crystal & case & functional & integrated spin magnetization in the atom's Voronoi volume [electrons] \\
\hline
monoclinic hafnium oxide & C_O–La_Hf complex, charge -2, spin 1/2, on the O site with 4 Hf at a mean 2.20 Å, about C1 symmetry, nucleus: Hf with 6 O at 2.05 to 2.34 Å and 1 C at 2.15 Å, 2.15 Å from the atom with the most spin & r2SCAN on HSE06 geometries & 0.016 \\